CdCl2-type CoCl<sub>2</sub> by LAK → net magnetization 1.00 Bohr magnetons per atom
Y3HoN4 (Pm-3m) by AM05+U (remark: doubtful: the run may have ended in a false, metastable or unconverged electronic or spin state) → net magnetization 0.50 Bohr magnetons per atom
CoNiCu (P3m1) by DFT-PBE → net magnetization 0.73 Bohr magnetons per atom
Fe<sub>2</sub>O<sub>3</sub> (R-3c, rhombohedral) by DFT-PBE → net magnetization 0.40 Bohr magnetons per atom; vs measured: saturation moment per atom 0.002 μB (α (hematite), in a saturating field, along perpendicular to [111], weak ferromagnetic moment of canted antiferromagnet)
CoSi<sub>2</sub>, film with its surfaces parallel to the (110) planes, thickness ≈ 9 Å, Mo substituted for the outermost Si by DFT-PBEsol → net magnetization 0.04 Bohr magnetons per atom
MnPSe<sub>3</sub> (C2/m, monoclinic), ultrathin sheet, layer number N = 1 by DFT (LDA) → net magnetization 0.94 Bohr magnetons per atom
CrB2, (11-20) film, about 7 Å thick by DFT-PBE → net magnetization 0.00 Bohr magnetons per atom
TaMn<sub>2</sub>Al (Fm-3m, cubic) by DFT-PBEsol → net magnetization 0.50 Bohr magnetons per atom
CoNiCu<sub>2</sub> (Pmm2, orthorhombic) by DFT (r2SCAN) → net magnetization 0.56 Bohr magnetons per atom
Fe<sub>3</sub>Ni<sub>2</sub>(0001) slab (R-3m, rhombohedral), film thickness 12.1 Å by DFT (r2SCAN) → net magnetization 2.03 Bohr magnetons per atom
PdNi(11-20) slab (R-3m, rhombohedral), film thickness 9.4 Å by DFT-PBEsol → net magnetization 0.52 Bohr magnetons per atom
NiFe, (001) film, about 9 Å thick ({110} on the underlying cubic axes) by DFT (LDA) → net magnetization 1.67 Bohr magnetons per atom
gamma′-TiCo<sub>3</sub> by DFT-PBEsol (remark: doubtful) → net magnetization 0.69 Bohr magnetons per atom
FeCuCo<sub>2</sub>Mn<sub>2</sub>Ni<sub>2</sub> (P4mm, tetragonal) by DFT-PBE → net magnetization 1.64 Bohr magnetons per atom
B20 MnSi (P213) by RPBE → net magnetization 0.50 Bohr magnetons per atom; vs measured: saturation moment per atom 0.2 μB (magnetization measurement)
L11 NiCu (R-3m, rhombohedral) by DFT-PBEsol (remark: doubtful) → net magnetization 0.09 Bohr magnetons per atom